Calculated properties

PET-MAD-S 1.6 (machine-learned potential) gives NaAlSi (space group P-6m2) a formation enthalpy of -0.06 eV/atom.